zinc silicon nitride (P3m1), (10-10)-plane biaxial strain: +2%, cell clamped out of plane; PET-OMAD-S (machine-learned potential); energy relative to the unstrained structure: 10.96 meV atom⁻¹; half-trace of the in-plane stress tensor (compression negative): 7.946 GPa
anatase titanium dioxide (I41/amd), (110) in-plane biaxial strain of +3%; Buckingham (force field); energy relative to the unstrained structure: 12.33 meV atom⁻¹; half-trace of the in-plane stress tensor (compression negative): 5.697 GPa
ordered Ge0.25Si0.75 (P3m1), (0001) in-plane biaxial strain of -3%; Tersoff (force field); energy relative to the unstrained structure: 25.09 meV atom⁻¹; half-trace of the in-plane stress tensor (compression negative): -6.697 GPa
2H-SiC (P63mc), +1% biaxial strain in the (10-10) plane, other dimensions held; GGA-PBE; energy relative to the unstrained structure: 3.027 meV atom⁻¹; half-trace of the in-plane stress tensor (compression negative): 5.407 GPa
2H-MoSSe, (0001)-plane biaxial strain: +2%, cell clamped out of plane; rev-vdW-DF2; energy relative to the unstrained structure: 10.75 meV atom⁻¹; half-trace of the in-plane stress tensor (compression negative): 4.551 GPa
magnesium germanium nitride (P3m1), (0001) in-plane biaxial strain of -0.8%; GGA-PBEsol; energy relative to the unstrained structure: 1.643 meV atom⁻¹; half-trace of the in-plane stress tensor (compression negative): -2.624 GPa
hexagonal close-packed lithium metal, under uniaxial strain of +3% in the [0001] direction, other dimensions fixed; GGA-PBEsol (remark: doubtful: the k-mesh, or the interpolation on it, may be too coarse); energy relative to the unstrained structure: 1.798 meV atom⁻¹; tension-positive uniaxial stress: 1.045 GPa
2H-LiNbS2, under uniaxial strain of -1.5% in the [0001] direction, other dimensions fixed; GGA-PBEsol; energy relative to the unstrained structure: 1.794 meV atom⁻¹; tension-positive uniaxial stress: -2.167 GPa